Computed values

dissociative attachment process e + ReO₂Cl₂ → O + ReOCl₂⁻ in the gas phase
functional: r2SCAN-D4//ωB97X-D3(BJ)
remark: not checked against measurements
0 K thermochemical limit for the reaction: 4.34 eV

Cl-atom loss on electron ionization of gaseous HfCl₄(AsH₃) (products: HfCl₃(AsH₃)⁺ + Cl + 2 e⁻)
functional: B2GP-PLYP-D3(BJ)//ωB97X-D3(BJ)
remark: not checked against measurements
0 K thermochemical limit for the reaction: 11.22 eV

gas-phase dissociative ionization e⁻ + HfPhCl3 → HfPhCl2 + Cl⁺ + 2 e⁻
functional: B2GP-PLYP-D3(BJ)//ωB97X-D3(BJ)
remark: not checked against measurements
0 K thermochemical limit for the reaction: 18.32 eV

gas-phase dissociative ionization e⁻ + YH(vinyl)2 → Y(vinyl)2 + H⁺ + 2 e⁻
functional: r2SCAN-D4//ωB97X-D3(BJ)
remark: not checked against measurements
0 K thermochemical limit for the reaction: 16.62 eV

the gas-phase dissociative electron attachment e⁻ + InH(NMe2)2 → In(NMe2)2 + H⁻
functional: B2GP-PLYP-D3(BJ)//ωB97X-D3(BJ)
remark: not checked against measurements
0 K thermochemical limit for the reaction: 2.35 eV

gas-phase dissociative ionization e⁻ + Hf(CH2SiMe3)Cl3 → Hf(CH2SiMe3)Cl2 + Cl⁺ + 2 e⁻
functional: r2SCAN-D4//ωB97X-D3(BJ)
remark: not checked against measurements
0 K thermochemical limit for the reaction: 18.43 eV

gas-phase dissociative electron attachment e⁻ + Zr(MeCp)Me(OMe) → Zr(MeCp)(OMe) + CH3⁻
functional: r2SCAN-D4//ωB97X-D3(BJ)
remark: not checked against measurements
0 K thermochemical limit for the reaction: 2.91 eV

the gas-phase dissociative electron attachment e⁻ + TiCl3(NMe2) → TiCl2(NMe2) + Cl⁻
functional: PBE0-D3(BJ)//ωB97X-D3(BJ)
remark: not checked against measurements
0 K thermochemical limit for the reaction: 0.55 eV